First-principles data

Formula	Symmetry	Method	Remark	Result
Rb4SSe	P4/mmm	r2SCAN	-	V/N 41 Å^3/atom
SrCo$_2$Ga$_9$	P6/mmm, No. 191	LDA	doubtful	density of states N(E) averaged over approximately E$_F$ ± 0.4 eV 0.258 states/eV per atom